Simulation summary

Task: estimate the DD-RSH-CAM with spin-orbit coupling result for SrThAs₂ [R3̄m, #166].
Answer: calculated excess of the least direct gap over the band gap by DD-RSH-CAM 0.41 eV